Compound	Space group	Theory	Remark	Incompressibility [GPa]
Mg2V2I3Br5	Cm	PET-OMat-S+D3(BJ) (machine-learned potential)	not the ground state	21